Calculated properties

Within r2SCAN, a neutral Bi interstitial (Bi(i)) in BiCuMo2O8 (P1) (36-atom host supercell) is found to have a net spin moment of the cell of 1 μB. Within PBEsol, Mo replacing P (MoP) in Cu3PSe4 (I-42m) (1 in every 5 substituted) is found to have a net spin moment of the cell of 0.959 μB and a largest spin moment on one atom of 0.539 μB.